| formula | symmetry | system | theory | V/N [Å³/atom] |
|---|---|---|---|---|
| IrZnF<sub>6</sub> | #163 | - | DFT-r2SCAN | 12 |
| Zn<sub>4</sub>HgS<sub>4</sub>Te | #44 | - | DFT-r2SCAN | 22 |
| Ga4Al3P2As5 | Imm2 | at 1 GPa | DFT-HSE06 | 22 |
| FeNaP | #129 | under an applied pressure of 3 GPa | MACE-MPA-0 (machine-learned potential) | 15 |
| IrGe<sub>4</sub> | #152 | uniaxial strain ∥ [11-20]: +1% | DFT-r2SCAN | 18 |
| AlRe<sub>8</sub>Ti<sub>3</sub> | #156 | biaxially strained by -3% in the (0001) plane | PET-OMat-S (machine-learned potential) | 16 |
| Al<sub>4</sub>NiCo<sub>3</sub> | #229 | - | MACE-MPA-0 (machine-learned potential) | 12 |
| Ni<sub>6</sub>PdFe<sub>2</sub> | #12 | - | SevenNet-0 (machine-learned potential) | 11 |
| AlGa<sub>3</sub>Co<sub>4</sub> | #166 | under an applied pressure of 1.5 GPa | DFT-PBEsol | 11 |
| NbRb<sub>3</sub>Se<sub>3</sub>Te | #160 | - | DFT-PBEsol | 36 |
| Zn<sub>3</sub>Cd<sub>2</sub>MgTe<sub>6</sub> | #8 | biaxially strained by -0.75% in the (010) plane | DFT-r2SCAN | 31 |
| NiCuO<sub>2</sub> | #12 | - | vdW-DF-cx | 10 |